Simulation summary

According to r2SCAN with semicore states, an O atom (bonded to 1 In, 1 Ga and 1 Zn at 1.87 to 2.24 Å) in underdense amorphous InGaZnO4 of density 5.24 g/cm³ (undefected host, quenched structure no. 5) (remark: such values missed their lab check; a learned potential made the glass) has a ¹⁷O quadrupole coupling C_Q (eQV_zz/h) of 4.75 MHz.

At the transition-state theory on rev-vdW-DF2//r2SCAN+rVV10 level, the reaction O-H* + RuO4 → O-RuO3(OH)* on (101) surface of α-cristobalite SiO2 with 4.9 single Si-OH groups per nm² (A = 1.63 nm², P = 10 Pa) (remark: this method missed its lab check on sticking probabilities; the product can fall back, so it assumes a further step that takes 1 s) shows a log10 of the net rate per site in s⁻¹ at 150 °C, ignoring competing reactions of -20.6, a log10 of the net rate per site in s⁻¹ at 250 °C, ignoring competing reactions of -19.1, a log10 of the net rate per site in s⁻¹ at 350 °C, ignoring competing reactions of -18.0 and a log10 of the net rate per site in s⁻¹ at 450 °C, ignoring competing reactions of -17.2.

According to r2SCAN+rVV10, AlMe3 adsorbed on Ge(110), with one H on each top Ge atom (coverage 0.74 per nm², intact) has a d_min(Al_ads-H_surf) of 2.08 angstrom and a largest-magnitude change in Al-C bond length on adsorption (signed) of 0.011 angstrom.

According to r2SCAN + spin-orbit coupling + Boltzmann transport with a constant relaxation time, the Sr-Cd compound SrCd (space group Pm-3m) (r2SCAN-relaxed structure) (remark: the same calculation in r2SCAN missed its lab check on Hall coefficients for a constant mean free path) has an ordinary Hall coefficient for ωcτ ≪ 1 at 295 K (RH < 0 for electrons) of 0.346 ×10⁻¹⁰ m³/C.